{"compound": "Sn2BiSb", "space_group": "R-3m", "method": "r²SCAN+rVV10", "Sn 5s orbital occupancy per atom": 1.6, "normalized first moment of the occupied Sn 5s projected density of states about E_F [eV]": -6.85, "Sn 5p orbital occupancy per atom": 2.3, "normalized first moment of the occupied Sn 5p projected density of states about E_F [eV]": -3.25, "Bi 6s orbital occupancy per atom": 1.8, "normalized first moment of the occupied Bi 6s projected density of states about E_F [eV]": -10.84}
{"compound": "Ti3Cu2Au", "space_group": "P4mm", "method": "r²SCAN", "Ti 3d orbital occupancy per atom": 2.9, "normalized first moment of the occupied Ti 3d projected density of states about E_F [eV]": -1.47, "Cu 3d orbital occupancy per atom": 9.7, "normalized first moment of the occupied Cu 3d projected density of states about E_F [eV]": -3.30, "Au 5d orbital occupancy per atom": 9.6, "normalized first moment of the occupied Au 5d projected density of states about E_F [eV]": -5.51}
{"compound": "CaLaCuGe3", "space_group": "Fmmm", "method": "r²SCAN", "Ge 4s orbital occupancy per atom": 1.4, "normalized first moment of the occupied Ge 4s projected density of states about E_F [eV]": -9.08, "Ge 4p orbital occupancy per atom": 3.1, "normalized first moment of the occupied Ge 4p projected density of states about E_F [eV]": -3.08}
{"compound": "Y2RhPdGa4", "space_group": "Amm2", "method": "r²SCAN", "Ga 4s orbital occupancy per atom": 1.1, "normalized first moment of the occupied Ga 4s projected density of states about E_F [eV]": -6.68, "Ga 4p orbital occupancy per atom": 2.2, "normalized first moment of the occupied Ga 4p projected density of states about E_F [eV]": -2.83}
{"compound": "ZrPt9Sn2", "space_group": "P4/mmm", "method": "r²SCAN", "Zr 4d orbital occupancy per atom": 2.9, "normalized first moment of the occupied Zr 4d projected density of states about E_F [eV]": -3.94, "Pt 5d orbital occupancy per atom": 9.0, "normalized first moment of the occupied Pt 5d projected density of states about E_F [eV]": -3.57, "Sn 5s orbital occupancy per atom": 1.4, "normalized first moment of the occupied Sn 5s projected density of states about E_F [eV]": -8.34}
{"compound": "Tl2TeS3", "space_group": "Pnma", "method": "r²SCAN+rVV10", "S 3p orbital occupancy per atom": 4.6, "DOS-weighted average of E − E_VBM over occupied S 3p states [eV]": -2.44}
{"compound": "Ba3LaS4", "space_group": "Cmmm", "method": "r²SCAN+rVV10", "Ba 5p orbital occupancy per atom": 6.0, "normalized first moment of the occupied Ba 5p projected density of states about E_F [eV]": -14.16, "La 5d orbital occupancy per atom": 2.0, "La 4f orbital occupancy per atom": 0.2, "normalized first moment of the occupied La 4f projected density of states about E_F [eV]": -3.35, "S 3p orbital occupancy per atom": 5.2}
{"compound": "Sr8MgAl2", "space_group": "Immm", "method": "r²SCAN", "Al 3p orbital occupancy per atom": 3.6, "normalized first moment of the occupied Al 3p projected density of states about E_F [eV]": -0.93}
{"compound": "Sr3Ce2HfAs6", "space_group": "C2/m", "method": "r²SCAN+rVV10", "As 4p orbital occupancy per atom": 4.1, "DOS-weighted average of E − E_VBM over occupied As 4p states [eV]": -1.57}
{"compound": "MnAu7", "space_group": "I4/mmm", "method": "r²SCAN", "Mn 3d orbital occupancy per atom": 5.4, "normalized first moment of the occupied Mn 3d projected density of states about E_F [eV]": -3.68, "Au 5d orbital occupancy per atom": 9.8, "normalized first moment of the occupied Au 5d projected density of states about E_F [eV]": -4.51}
{"compound": "TlLaSiSe4", "space_group": "P21/m", "method": "r²SCAN+rVV10", "Si 3p orbital occupancy per atom": 2.3, "Se 4p orbital occupancy per atom": 4.5, "DOS-weighted average of E − E_VBM over occupied Se 4p states [eV]": -1.93}
{"compound": "In2Ga7", "space_group": "P-31m", "method": "r²SCAN", "Ga 4p orbital occupancy per atom": 1.9, "normalized first moment of the occupied Ga 4p projected density of states about E_F [eV]": -3.75}
{"compound": "Ca4ScMg5", "space_group": "P4/mmm", "method": "r²SCAN", "Sc 3d orbital occupancy per atom": 2.1, "normalized first moment of the occupied Sc 3d projected density of states about E_F [eV]": -0.84}
{"compound": "Ti3PdPt2ZnIn2", "space_group": "Amm2", "method": "r²SCAN", "Ti 3d orbital occupancy per atom": 2.9, "normalized first moment of the occupied Ti 3d projected density of states about E_F [eV]": -1.88, "Pd 4d orbital occupancy per atom": 9.3, "normalized first moment of the occupied Pd 4d projected density of states about E_F [eV]": -3.71, "Pt 5d orbital occupancy per atom": 8.9, "normalized first moment of the occupied Pt 5d projected density of states about E_F [eV]": -3.98}
{"compound": "AgAu5Sn6", "space_group": "C2/m", "method": "r²SCAN", "Ag 4d orbital occupancy per atom": 9.8, "normalized first moment of the occupied Ag 4d projected density of states about E_F [eV]": -4.90, "Au 5d orbital occupancy per atom": 9.6, "normalized first moment of the occupied Au 5d projected density of states about E_F [eV]": -4.91, "Sn 5s orbital occupancy per atom": 1.7, "normalized first moment of the occupied Sn 5s projected density of states about E_F [eV]": -7.01}
{"compound": "LaMgPdGa2", "space_group": "Imm2", "method": "r²SCAN", "La 5d orbital occupancy per atom": 2.1, "normalized first moment of the occupied La 5d projected density of states about E_F [eV]": -2.09, "La 4f orbital occupancy per atom": 0.2, "normalized first moment of the occupied La 4f projected density of states about E_F [eV]": -1.47, "Pd 4d orbital occupancy per atom": 9.4, "normalized first moment of the occupied Pd 4d projected density of states about E_F [eV]": -3.29}
{"compound": "TlAgO(SeO4)", "space_group": "C2/c", "method": "r²SCAN", "Se 4p orbital occupancy per atom": 1.4, "DOS-weighted average of E − E_VBM over occupied Se 4p states [eV]": -6.31, "O 2p orbital occupancy per atom": 4.9, "DOS-weighted average of E − E_VBM over occupied O 2p states [eV]": -3.23}
{"compound": "K3Mn2I2Cl5", "space_group": "I4/mmm", "method": "r²SCAN+U+rVV10", "Cl 3p orbital occupancy per atom": 5.7, "DOS-weighted average of E − E_VBM over occupied Cl 3p states [eV]": -2.50}
{"compound": "Mg2CoRuSb2", "space_group": "Ibam", "method": "r²SCAN", "Co 3d orbital occupancy per atom": 8.1, "normalized first moment of the occupied Co 3d projected density of states about E_F [eV]": -1.69, "Ru 4d orbital occupancy per atom": 7.8, "normalized first moment of the occupied Ru 4d projected density of states about E_F [eV]": -2.35, "Sb 5s orbital occupancy per atom": 1.7, "normalized first moment of the occupied Sb 5s projected density of states about E_F [eV]": -10.17}
{"compound": "La3YIn2", "space_group": "Pmc21", "method": "r²SCAN", "La 5d orbital occupancy per atom": 2.2, "normalized first moment of the occupied La 5d projected density of states about E_F [eV]": -1.30, "La 4f orbital occupancy per atom": 0.1, "normalized first moment of the occupied La 4f projected density of states about E_F [eV]": -0.75, "Y 4d orbital occupancy per atom": 1.8, "normalized first moment of the occupied Y 4d projected density of states about E_F [eV]": -1.17}
{"compound": "GeB4O7", "space_group": "Pmn21", "method": "r²SCAN", "O 2p orbital occupancy per atom": 4.9, "DOS-weighted average of E − E_VBM over occupied O 2p states [eV]": -4.78}
{"compound": "SrYPt2Ga2", "space_group": "P-3m1", "method": "r²SCAN", "Y 4d orbital occupancy per atom": 2.1, "normalized first moment of the occupied Y 4d projected density of states about E_F [eV]": -3.06, "Pt 5d orbital occupancy per atom": 9.1, "normalized first moment of the occupied Pt 5d projected density of states about E_F [eV]": -3.37, "Ga 4s orbital occupancy per atom": 1.3, "normalized first moment of the occupied Ga 4s projected density of states about E_F [eV]": -6.54}
{"compound": "Sr2Pt4AgGe3", "space_group": "P-4m2", "method": "r²SCAN", "Pt 5d orbital occupancy per atom": 9.1, "normalized first moment of the occupied Pt 5d projected density of states about E_F [eV]": -3.47, "Ag 4d orbital occupancy per atom": 9.8, "normalized first moment of the occupied Ag 4d projected density of states about E_F [eV]": -4.87, "Ge 4s orbital occupancy per atom": 1.6, "normalized first moment of the occupied Ge 4s projected density of states about E_F [eV]": -9.06}
{"compound": "La6Ag5Sb", "space_group": "Immm", "method": "r²SCAN", "Sb 5s orbital occupancy per atom": 1.5, "normalized first moment of the occupied Sb 5s projected density of states about E_F [eV]": -9.48, "Sb 5p orbital occupancy per atom": 3.6, "normalized first moment of the occupied Sb 5p projected density of states about E_F [eV]": -2.67}